DFT results

gas-phase reaction SeH2 → Se + H2
functional: r2SCAN-D4//PBE0-D3(BJ)
remark: not checked against measurements
reaction enthalpy at 298 K: 213.1 kJ mol⁻¹

amorphous ternary oxide containing gallium and zinc in a mole ratio of 1 to 2, O atom (bonded to 4 Zn; 3.53 Å from the defect) at an O vacancy (charge 0; the missing O was bonded to 1 Ga and 2 Zn; nearest metals Ga at 1.5 Å, Zn at 1.6 Å, Zn at 2.0 Å, Ga at 3.1 Å and Zn at 3.6 Å)
functional: DFT-r2SCAN
remark: such values missed their lab check; a learned potential made the glass
¹⁷O NMR quadrupolar coupling parameter C_Q: 4.70 MHz
EFG asymmetry parameter η: 0.24

YRh5 [P6/mmm], r2SCAN structure
functional: PBEsol + Boltzmann transport with a constant mean free path
remark: the same calculation in r2SCAN missed its lab check
ordinary low-field Hall coefficient R_H for B ∥ a at 295 K (negative for electrons): 0.874 ×10⁻¹⁰ m³/C
ordinary part of the weak-field Hall coefficient at 295 K for H//c (R_H < 0 if electron-like): 0.425 ×10⁻¹⁰ m³/C
ordinary R_H at 295 K (low-field limit, directional average, negative if electron-like): 0.724 ×10⁻¹⁰ m³/C

amorphous InGaZnO4, H atom (neighbours Zn at 1.63 Å (which has 3 O), Ga at 1.84 Å (5 O); nearest O at 2.55 and 2.57 Å) at an O vacancy holding two H (charge 0; as two H on metals; the missing O was bonded to 1 In, 1 Ga and 1 Zn; nearest metals Ga at 1.8 Å, Zn at 2.2 Å, In at 2.3 Å, Zn at 2.8 Å and Ga at 3.6 Å)
functional: LAK on r2SCAN geometries
remark: such values missed their lab check, which had only other elements; a learned potential made the glass; includes a lasting rearrangement of the glass
electric quadrupole coupling constant C_Q of the ²H nucleus: 0.061 MHz
EFG asymmetry parameter η: 0.42

aqueous cleavage of the Ge-Si bond of GeH-Si at a corner of a ten-atom cage cut from silicon and capped with H, as on a (111) face, with Si elsewhere (a cluster model of SiGe) by F⁻, 3 further explicit waters, etchant at 1 mol/L, direct path with no adduct
functional: r2SCAN-D4/SMD//B3LYP-D4
remark: this method missed its lab check; the change with temperature is unreliable; ωB97M-V's barriers for Ge and SiGe are far above those from measured etch rates
log10 of the per-bond transition state theory rate in s⁻¹ at 80 °C in 1 M etchant: -13.9

clean (10-10) surface of AlN, Cl atom (bonded to Al of the surface) of reacted SiH2Cl2 (split into ClH2Si (on Al and N) and Cl (on Al)), coverage 1.08 per nm²
functional: HSE06 ΔSCF on r2SCAN+rVV10 geometries
remark: its lab check passed, but had no case like this; other products may be lower
BE(Cl 2p3/2) relative to E_vac of the surface prior to adsorption (single-line experimental calibration): 204.13 eV

amorphous HfO2 surface with an OH density of 6.7 nm⁻², reaction O-H* + HfCp(NMe2)3 → O-Hf(C5H5)(NMe2)2* + HNMe2 (HfCp(NMe2)3 = (cyclopentadienyl)tris(dimethylamido)hafnium) at a full inhibitor layer of (dimethylamino)trimethylsilane (bound by SiMe3(NMe2) + H* → SiC3H9* + C2H7N; 2.5 per nm²), less one molecule per cell,, 1.19 nm² cell, gas at 10 Pa
functional: transition-state theory on r2SCAN+rVV10
remark: not checked against measurements; one patch of a glass that a learned potential made; with estimated vibrations
activation energy for reaction out of the adsorbed state from the Arrhenius equation at 250 °C: 0.59 eV
log10 of the first-order pre-exponential factor for reaction of the adsorbed species in s⁻¹ at 250 °C: 10.3
log10[k(250 °C)/s⁻¹] for the adsorbed precursor state reacting: 4.6
log10 of the reaction probability at 250 °C: -8.2

bare WC(0001), ending in W
functional: RPBE ΔSCF on r2SCAN+rVV10 geometries
remark: its lab check passed, but had no case like this; its calibration, in a metal, may not carry over
BE(W 4f7/2, bulk interior) rel. to E_F, calibrated to one expt. line: 31.37 eV

monoclinic zirconium oxide, H_i, charge -1, C1 symmetry
functional: DFT-r2SCAN
average distance between the defect H atom and 2 neighboring Zr atoms: 2.006 Å
total magnetic moment (spin contribution): 0 μ_B

gaseous Cu(hfac)2(NMe3), hfac: hexafluoroacetylacetonato
functional: PBE0-D3(BJ)
shortest Cu-O bond length (center to ligand): 1.940 Å
longest center-to-ligand Cu-O distance: 2.186 Å
R(Cu-N), central atom-ligand: 2.056 Å
IAO partial charge of the central Cu atom: 1.29 e
q_Bader(Cu), central atom: 1.26 e

the reaction CH3CO* → CH3C* + O* on Ni(111)
functional: r2SCAN+rVV10//rev-vdW-DF2
remark: not checked against measurements
ΔE of reaction with adsorbates at infinite separation: -0.54 eV

dissociation of adsorbed SiBrI2 into SiBrI* and I* on Si-terminated C54 TiSi2(111)
functional: RPBE//rev-vdW-DF2
remark: not checked against measurements
ΔE of reaction with adsorbates at infinite separation: -0.22 eV

P_Ir defect 0.8 Å beneath the Si-terminated (011) surface of IrSi, axes b < a < c, P relaxes off the site
functional: BEEF-vdW on rescaled rev-vdW-DF2 geometries
remark: the same calculation in rev-vdW-DF2 missed its lab check on pure metals; metastable, as the impurity lies lower away from the site; reference state: a whole plane shifted sideways, so it may depend on the slab's size
energy change on moving the impurity to this site from an equivalent site 3.5 Å below the surface: -0.79 eV

O interstitial solute at the 70° (10 -6 -4 1)/(8 -6 -2 -9) asymmetric GB in hcp-Ru, site ranked 11 of 137 from the most stable by a learned potential, 0.99 solute atoms per nm²
functional: PBEsol + Landauer transport
remark: the same calculation in r2SCAN missed its lab check on pure metals' clean boundaries
solute contribution to the specific grain boundary resistance: 0.061 fΩ m²
specific resistance: 0.824 fΩ m²
mean electron reflection probability for incidence from the (10 -6 -4 1) grain: 53.6 %
mean electron reflection probability for incidence from the (8 -6 -2 -9) grain: 59.2 %
specific Landauer conductance (per unit area): 0.6846 ×10¹⁵ S/m²

regular silicon-silicon bond near the interface of SiO2 with (001) silicon (structural model 2), 1.9 Å into the Si from interface 1, total charge 0, reaction: Si-Si + H2O → Si-OH + H-Si
functional: HISS
remark: one path at one site in one model; not checked against measurements
forward activation energy: 1.98 eV
backward barrier: 2.53 eV
energy of reaction (final minus initial state): -0.56 eV

gaseous AgCl(CO)⁺, doublet, cation of: carbonylchlorosilver
functional: ωB97X-D3(BJ)
zero-point energy: 0.212 eV
lowest harmonic vibrational frequency: 37 cm-1
highest harmonic frequency ω_max: 2349 cm-1

transition state for Al(CH3)3 + Si(OOH)(OSiH3)3 → Al(OOSi(OSiH3)3)(CH3)2 + CH4 in the gas phase, singlet path; second reactant: a molecular model of a hydroperoxide; surface modeled: silica
functional: ωB97X-D3(BJ)
remark: another of the model's groups binds in the highest saddle, which may lie too low
r_H–C (forming bond): 1.37 Å
Mayer bond order of the forming H-C bond: 0.50

h-BN [P63/mmc], vacancy of B next to interstitial H, at the measured lattice, charge -1, spin 1/2, about C2v symmetry, nucleus: B with 3 N at 1.41 to 1.48 Å, 1.41 Å from the atom with the most spin, mean of 2 alike
functional: DFT-HSE06
remark: in a test radical the isotropic part was over 25% off the all-electron value
boron-11 hyperfine tensor eigenvalue closest to zero: 2.18 MHz
intermediate-magnitude principal value of the ¹¹B hyperfine tensor: 4.52 MHz
¹¹B hyperfine tensor eigenvalue of largest magnitude: 19.0 MHz
core-polarization contribution to the ¹¹B isotropic hyperfine coupling constant: -0.30 MHz

process S(O)2(OH)(OOH) + GeH2(GeH3)2 → H2SO4 + GeH(OH)(GeH3)2 in the aqueous phase, undissociated molecules at 1 mol/L in pure water, no explicit solvent
functional: ωB97M-V/SMD//B3LYP-D4
remark: checked against only a few measurements
reaction free energy at 25 °C: -373.3 kJ mol⁻¹
ΔE_rxn (electronic): -379.0 kJ mol⁻¹

SiH2 on NH-covered TiN(111) (θ = 1 ML NH, next-layer N sites), coverage 1.08 per nm², intact
functional: RPBE
remark: an idealized termination
shortest Si-N bond length between adsorbate and surface: 1.75 Å

W(110) (clean surface), tetrakis(ethylmethylamido)hafnium adsorbed on a full inhibitor layer of pyridine (bound by pyridine → C5H4N* + ½ H2; 4.7 per nm²), 1.48 nm² cell
functional: optB88-vdW//r2SCAN+rVV10
remark: not checked against measurements
ΔE_ads for the molecularly adsorbed state (negative = stable): -0.94 eV

amorphous InGaZnO_x (In/Ga/Zn molar ratio 5/1/6), O atom (bonded to 2 In, 1 Ga and 1 Zn; 3.13 Å from the defect) at interstitial H (charge -1; as a hydroxyl; nearest metals Zn at 2.4 Å, Zn at 2.5 Å, In at 2.6 Å, In at 2.6 Å and In at 3.1 Å)
functional: LAK on r2SCAN geometries
remark: such values missed their lab check; a learned potential made the glass; it may ionize in a larger cell; metals trap two of the electrons, and in HSE06 such forms are almost never as stable as charge +1; includes a lasting rearrangement of the glass
¹⁷O NMR quadrupolar coupling parameter C_Q: 2.22 MHz

gaseous Rh(EtCp)(CO)⁺, doublet, cation of: carbonyl(ethylcyclopentadienyl)rhodium
functional: ωB97X-D3(BJ)
shortest centre–ligand Rh–C bond distance: 1.962 Å
longest center-to-ligand Rh–C distance: 2.248 Å
C-Rh-EtCp angle: 129 degrees

low-density amorphous SiO2 network, one HCl molecule, at one cell's bottleneck, in a ring of 10 Si and 10 O atoms, centred 2.72 Å from the nearest atom of the undisturbed glass, closest contact H to O 2.35 Å
functional: PBE0-D3(BJ) on r2SCAN+rVV10 geometries
remark: not checked against measurements; the glass is a bond-switching model
energy barrier for permeation from the gas phase to the highest saddle point on the most favourable path through the glass: -0.13 eV
diffusion activation energy E_D (maximum along the most favourable pathway through the glass, measured from the most stable site): 0.28 eV

thermal ALD of WSi2 on Si-terminated tetragonal WSi2(112) from WCl6, then SiH4, doses: 10 Pa for 2 s then 100 Pa for 10 s, with 5 s purges
functional: a mean-field microkinetic model on rev-vdW-DF2 (worse than guessing on published processes)
remark: this model missed its lab check; some by-products' volatility is assumed; whether it grows is reversed if a metal atom can join or leave the film with one halogen; saturation is unsure, as dense layers rebuild the surface; by-products leave only because the model's crowding weakens their binding; self-limited growth; the amount may depend on the film's assumed reach
net growth per cycle of silicon at a deposition temperature of 400 °C: 5.4 atoms/nm²
net growth per cycle of tungsten at a deposition temperature of 400 °C: 2.7 atoms/nm²

polar orthorhombic (Pca21) HfO2 with Ce on 12.5% of the cation sites, with the dopants filling adjacent cation planes in turn, normal to the polar phase's b axis, stress-free, Hf28Ce4O64 cell, uniform polarization reversal with oxygen crossing the cation planes, through Pbcm
functional: r2SCAN+rVV10
mean anion displacement between the two polarization states, relative to the cations: 0.745 Å
average dynamical charge per anion along the switching path: -2.05 e

Si30B8O72 model of borosilicate glass with four B for every 15 Si, reaction Si-O + HF → Si-F + H-O of one molecule with one Si-O bond, at one 1.62 Å bond picked for a low transition state, with the attacked Si bonded to 4 O, and the leaving O to 2 Si at an angle of 130° to the bond
functional: r2SCAN+rVV10
remark: the glass is a bond-switching model
calculated E_g(Γ) before the molecule arrives: 6.20 eV
calculated E_g(Γ) of the cell in the reactant complex: 6.19 eV

gas-phase reaction SeCl(OH) → SeCl + OH
functional: a collision-limit estimate on ωB97M(2)//PBE0-D3(BJ)
remark: not checked against measurements
log10 of an upper bound on the high-pressure rate constant in s⁻¹ at 200 °C: -13.6
log10 of an upper bound on the high-pressure rate constant in s⁻¹ at 300 °C: -8.3
log10 of an upper bound on the high-pressure rate constant in s⁻¹ at 400 °C: -4.6

La-substituted wurtzite GaN (25% cation-site substitution), stress-free, one quasi-random Ga36La12N48 cell
functional: DFT-HSE06
remark: the same calculation in r2SCAN+rVV10 missed its lab check
basal-plane high-frequency permittivity ε_∞,11, 3 ∥ c: 5.98
high-frequency dielectric constant parallel to the c axis: 6.01

gaseous GaO2, name: gallium dioxide
functional: r2SCAN-D4//ωB97X-D3(BJ)
remark: this method's mean absolute error is over its lab check's limit
EA (adiabatic): 3.72 eV

the aqueous oxidation of the Si-H bond of SiH(SiH3)2-H (a cluster model of silicon) by H2O2 with HCl, 3 further explicit waters, etchant at 1 mol/L, its parts already together, one-step oxidation
functional: PBE0-D3(BJ)/SMD//B3LYP-D4
remark: this method missed its lab check
Gibbs free energy barrier at 25 °C (largest rise from the reactants or any preceding minimum): 118.5 kJ mol⁻¹
log10 of the pseudo-first-order Eyring rate constant per bond in s⁻¹ at 25 °C and 1 mol/L preassociated etchant: -8.0

an O vacancy with added H and OH near the interface of HfO2/SiO2 on Si0.75Ge0.25(001) strained to Si, 0.1 Å into the amorphous SiO2 from interface 1, the upper (001) face of Si0.75Ge0.25 against SiO2
functional: HISS
remark: one site in one model; shallow levels aren't counted; a lower structure may be missing
sole stable charge state within the Si0.75Ge0.25 band gap: 0.00 e